First-principles data

| formula | symmetry | case | method | remark | result |
|---|---|---|---|---|---|
| HfTa2TiO8 | Pm, no. 6 | pressurized to 8 GPa | AM05 | - | mean density of states in a window of roughly ±0.4 eV centred on E_F 0.446 states/eV per atom; spin polarization near E_F 21.97 %; largest atomic spin magnetic moment 0.341 μB |
| LuMn4Al8 | I4/mmm | - | PBE | - | mean density of states in a window of roughly ±0.4 eV centred on E_F 0.657 states/eV per atom |
| CSi5 | P-6m2, no. 187 | biaxially strained by +1% in the (0001) plane | GFN1-xTB (tight binding) | - | mean density of states in a window of roughly ±0.4 eV centred on E_F 0.128 states/eV per atom; E_strain 2.131 meV/atom; average in-plane stress (tensile positive) 1.856 GPa |
| Hf5S6Se2Te2 | Cm, no. 8 | -1% strain applied along the [100] axis | optB88-vdW | doubtful | mean density of states in a window of roughly ±0.4 eV centred on E_F 0.115 states/eV per atom |
| W2CrO9 | Cmmm, no. 65 | - | PBEsol | - | mean density of states in a window of roughly ±0.4 eV centred on E_F 0.230 states/eV per atom |
| tetragonal Nb5Ge3 | - | biaxially strained by +1% in the (001) plane | r2SCAN | - | mean density of states in a window of roughly ±0.4 eV centred on E_F 0.407 states/eV per atom; E_strain 3.702 meV/atom; average in-plane stress (tensile positive) 3.608 GPa |
| FeCoNi2 | Pmm2, no. 25 | - | PBEsol | - | mean density of states in a window of roughly ±0.4 eV centred on E_F 0.844 states/eV per atom; spin polarization near E_F -46.93 %; largest atomic spin magnetic moment 2.748 μB |
| W3ReS4Se4 | P3m1, no. 156 | - | PBE+D3(BJ) | - | mean density of states in a window of roughly ±0.4 eV centred on E_F 0.235 states/eV per atom |